monoclinic hafnium oxide (space group P2_1/c, no. 14), nearest-neighbor Si_Hf–H_i pair, charge +1, atom: Hf with 7 O at 2.02 to 2.47 Å, 3.1 Å from the defect by HSE06 ΔSCF on r2SCAN geometries (remark: such values missed their lab check, which had only other elements; the frozen core may make Hf's shifts 10 to 20% too large) => Hf 4f core-electron binding energy shift (ΔCEBE) relative to the pristine lattice 0.66 eV